formula	space group	method	energy of formation [eV/atom]
triclinic nickel oxide (Ni9O10)	P-1, #2	r²SCAN	-1.1